| Formula | Symmetry | Case | observed | Method | Remark | Surface energy [J/m²] |
|---|---|---|---|---|---|---|
| Al4Pt2RhRu | P4mm, #99 | (110)-oriented surface, 8.7-Å-thick slab | - | DFT (PBEsol) | - | 1.68 |
| Mg6MnGa2 | P-62m | (10-10) surface, 13.9 Å film | - | SevenNet-0 (machine-learned potential) | not the ground state | 0.56 |
| alpha-elemental iron | - | (110)-oriented surface, 11.8-Å-thick slab | Fe (δ, Im-3m): mean surface energy 2.08 J/m² (solid at melting point) | r2SCAN meta-GGA | - | 2.54 |
| AuCaGaIn | C2/m, #12 | (100)-oriented surface, 10.4-Å-thick slab | - | SOGGA | doubtful: it includes the strain energy of another functional's geometry | 0.84 |